{"compound": "β-Si3N4(0001) surface with 6.0 NH2 groups and 6.0 NH groups per nm²", "system": "etch step (*N)2(*NH)SiF + HF(g) + H2O(g) → (*N)2SiF2···*NH2 + H2O(g) (HF adding across the Si-N back bond (to *NH), with H2O as the proton's relay; biaxially strained by -4%), 1.38 nm² cell", "method": "rev-vdW-DF2//r2SCAN+rVV10", "remark": "r2SCAN+rVV10 missed its lab check on barriers; other bonds change too", "activation barrier relative to the adsorbed reactants [eV]": 1.44, "saddle-point energy relative to the separated-reactant asymptote [eV]": 0.10, "reverse barrier height (from an intermediate state) [eV]": 0.78, "effective barrier (largest energy rise from an earlier to a later state along the pathway, including desorption) [eV]": 1.64}
{"compound": "OH-terminated α-cristobalite SiO2(101) with 4.9 OH nm⁻² as single silanols", "system": "reaction Sn-O-H* + Ti(OMe)4 → Sn-O-Ti(OMe)3* + MeOH (next cycle's ligand exchange; following O-H* + SnCl4 → O-SnCl3* + HCl and then O-SnCl3* + H2O → O-SnCl2(OH)* + HCl and then O-SnCl2(OH)* + H2O → O-SnCl(OH)2* + HCl and then O-SnCl(OH)2* + H2O → O-Sn(OH)3* + HCl; the grafted Sn is bonded to one O and one OH of the surface), 1.63 nm² cell", "method": "rev-vdW-DF2//r2SCAN+rVV10", "remark": "r2SCAN+rVV10 missed its lab check on barriers; a lower path may exist; other bonds change too; the starting surface has a lower form", "energy barrier relative to the adsorbed reactants [eV]": 0.74, "saddle-point energy relative to the reactant asymptote [eV]": -1.07, "Ea,rev (from adsorbed products) [eV]": 0.24, "effective barrier with desorption included (largest climb from any state to a later one along the reaction path) [eV]": 1.49}
{"compound": "H-terminated Ge(111) (one H per surface Ge atom)", "system": "etch step (*Ge)SiHF2 → *GeF + SiHF(g) (SiHF leaving), 1.25 nm² cell", "method": "HSE06-D3(BJ)//r2SCAN+rVV10", "remark": "r2SCAN+rVV10 missed its lab check on barriers; the products lie above the transition state; the saddle covers only part of the step; the saddle may be that of another motion", "kinetic barrier [eV]": 2.94, "effective barrier (largest energy rise from an earlier to a later state along the pathway, including desorption) [eV]": 3.69}